Computed values

Task: estimate the HSE06 on r²SCAN+rVV10 geometries result for a CuInP2S6-type monolayer of CuInP2Se6 (at +1% biaxial strain, uniform polarization reversal at fixed lattice) (remark: not checked against measurements; not at this method's own saddle).
Answer: switching barrier 137.44 meV per 10-atom cell